Calculated properties

| Compound | Space group | System | Theory | Remark | Result |
|---|---|---|---|---|---|
| rutile SnO2 | P42/mnm | interstitial Ar, in the lowest form on its migration path | PBEsol | not checked against measurements | relaxation volume (charge 0) 13.2 Å³ |
| diamond cubic Si | Fd-3m | Te on Si's site next to interstitial N, in its lowest form at each charge | DD-r²SCAN | - | relaxation volume (charge +1, Fermi level at the valence band top) 22.0 Å³; relaxation volume (charge +1, Fermi level at the conduction band bottom) 19.3 Å³; slope of the formation energy with tensile biaxial strain in the (001) plane (charge +1, Fermi level at the valence band top, minimum over orientations) -200 meV/%; slope of the formation energy with tensile biaxial strain in the (001) plane (charge +1, Fermi level at the valence band top, maximum over orientations) -114 meV/%; slope of the formation energy with tensile strain under uniaxial stress along [110] (charge +1, Fermi level at the valence band top, minimum over orientations) -149 meV/%; slope of the formation energy with tensile strain under uniaxial stress along [110] (charge +1, Fermi level at the valence band top, maximum over orientations) -21 meV/% |